Calculated properties

| Crystal | Space group | Case | Functional | Mean transverse strain [%] |
|---|---|---|---|---|
| ZnCdMg₂O₄ | P4/mmm, no. 123 | uniaxial [110] strain of +2% | PBE | -0.525 |
| Hf3ZrC4 | R-3m | -2.25% uniaxial strain along [0001] | PBE | 0.500 |
| ordered Ge₀.₇₅Si₀.₂₅ | P6̄m2, no. 187 | uniaxial [0001] strain of +3% | r²SCAN | -0.352 |
| Sc₂YN₃ | P3̄m1, no. 164 | uniaxial [11̄00] strain of -1.6% | PBE | 0.331 |
| Al2AsSb | R3m | +3% uniaxial strain along [11-20] | PBE | -0.727 |
| HfSSe | P3m1, no. 156 | uniaxial [0001] strain of +4.5% | PBE+D3(BJ) | -0.147 |
| TiSi₃C₄ | P4̄m2, no. 115 | uniaxial [001] strain of -1.2% | PBEsol | 0.361 |
| Sc₃Y₂N₅ | R3̄m, no. 166 | uniaxial [0001] strain of -1% | PBEsol | 0.207 |
| CdZnTe2 | P3m1 | -2% uniaxial strain along [11-20] | PBE | 0.577 |
| HfZrGeN | R3m, no. 160 | uniaxial [0001] strain of +3% | PBEsol | -1.100 |
| ScGaO₃ | R3̄, no. 148 | uniaxial [112̄0] strain of -0.75% | PBEsol | 0.272 |
| W₃TaSi₈ | I4/mmm, no. 139 | uniaxial [001] strain of +3% | PBE | -0.548 |
| Sn₇Ge₃Si₂ | P3m1, no. 156 | uniaxial [11̄00] strain of -2.4% | PBE | 0.744 |
| K₂O₆BrCl | R3m, no. 160 | uniaxial [11̄00] strain of +3.6% | PBEsol | -1.189 |
| InCu₂ScO₄ | C2/m, no. 12 | uniaxial [001] strain of +2% | PBEsol | -0.486 |
| Nb₂Si₃C₅ | R3m, no. 160 | uniaxial [0001] strain of +2% | PBEsol | -0.422 |
| HfZrTi2O8 | P422 | -1.5% uniaxial strain along [110] | r²SCAN | 0.535 |
| Cd₄Sc | I4/m, no. 87 | uniaxial [001] strain of -2% | PBEsol | 0.702 |
| NbHfPb₂O₆ | P4/mmm, no. 123 | uniaxial [001] strain of -1% | PBEsol | 0.257 |
| Si₂C₃ | I4̄m2, no. 119 | uniaxial [001] strain of -2.4% | r²SCAN | 0.603 |
| CdZnSeTe | P3m1 | +0.8% uniaxial strain along [11-20] | PBEsol | -0.256 |
| Pb4Sb2S5Te2 | R-3m | -0.8% uniaxial strain along [1-100] | r²SCAN+rVV10 | 0.262 |
| TiSiC₂ | R3m, no. 160 | uniaxial [0001] strain of +1.2% | PBEsol | -0.255 |
| hexagonal chromium disilicide | - | uniaxial [0001] strain of -1.2% | r²SCAN | 0.269 |
| CuGaO₂ (copper gallium oxide) | R3m, no. 160 | uniaxial [11̄00] strain of +0.5% | PBEsol | -0.219 |
| Hf2N | P42/mnm | +1% uniaxial strain along [001] | PBE | -0.218 |
| Fe₂BiAlO₆ | R3, no. 146 | uniaxial [0001] strain of +3% | PBEsol | -0.766 |
| SnRuSr₂O₆ | I4/m, no. 87 | uniaxial [001] strain of +0.8% | PBEsol | -0.246 |
| Zn₄HfLa₂Ca | R3̄m, no. 166 | uniaxial [0001] strain of -1% | PBEsol | 0.246 |
| L10 NiFe | P4/mmm | +1.6% uniaxial strain along [001] | PBEsol | -0.560 |
| Ti₂CN | R3̄m, no. 166 | uniaxial [11̄00] strain of +4.5% | PBE | -0.871 |
| tetragonal lead titanate | - | uniaxial [001] strain of +1% | PBEsol | -0.210 |